According to r2SCAN, an O atom (bonded to 4 In; 3.00 Å from the defect) at an O vacancy holding one H (charge +1; as H on metal; the missing O was bonded to 3 In and 1 Ga; nearest metals In at 2.1 Å, In at 2.3 Å, In at 2.3 Å, Ga at 2.4 Å and Ga at 3.7 Å) in amorphous In-Ga-Zn oxide (In:Ga:Zn = 3:2:1) (remark: such values missed their lab check; a learned potential made the glass) has a ¹⁷O C_Q of -1.66 MHz and an EFG asymmetry parameter η of 0.48. At the r2SCAN level, an O atom (bonded to 2 In and 2 Zn at 1.92 to 2.23 Å) in amorphous In-Zn-O with In:Zn = 2:1 (melt-quench model no. 7, without defects) (remark: such values missed their lab check; a learned potential made the glass) shows a ¹⁷O C_Q of 1.98 MHz and an EFG asymmetry parameter η of 0.66. According to LAK on r²SCAN geometries, an O atom (bonded to 3 In; to 4 In without the defect; 3.64 Å from the defect) at an O vacancy holding one H (charge -1; as H on metal; the missing O was bonded to 4 In; nearest metals In at 1.6 Å, In at 2.0 Å, In at 2.3 Å, In at 2.7 Å and In at 3.8 Å) in amorphous In-Ga-Zn oxide (In:Ga:Zn = 4:1:1) (remark: such values missed their lab check; a learned potential made the glass; it may ionize in a larger cell; metals trap two of the electrons, and in HSE06 such forms are almost never as stable as charge +1; the sign means little, as η is near 1) has a ¹⁷O C_Q of 3.49 MHz. According to r2SCAN, an O atom (bonded to 1 In, 1 Ga and 2 Zn; 3.43 Å from the defect) at an O vacancy holding one H (charge -1; as H on metal; the missing O was bonded to 2 In and 1 Zn; nearest metals In at 1.8 Å, In at 1.9 Å, Zn at 2.2 Å, Ga at 2.8 Å and Ga at 3.0 Å) in amorphous InGaZnO4 (remark: such values missed their lab check; a learned potential made the glass; the structure isn't a minimum in HSE06; it may ionize in a larger cell; metals trap two of the electrons, and in HSE06 such forms are almost never as stable as charge +1) has a ¹⁷O C_Q of -1.92 MHz and an EFG asymmetry parameter η of 0.88.